First-principles data

Calculations on WPtNi2Al4 in R3m (+1.5% uniaxial strain along [11-20]) with PET-OMAD-S (machine-learned potential) yield a volume of 13.3 Å³ per atom.
Calculations on C4CaO4 in I41/amd, #141 (+1.6% uniaxial strain along [100], other dimensions held) with DFT (PBEsol) (remark: doubtful) yield a hole mass (harmonic mean over directions) of 2.885 m_e.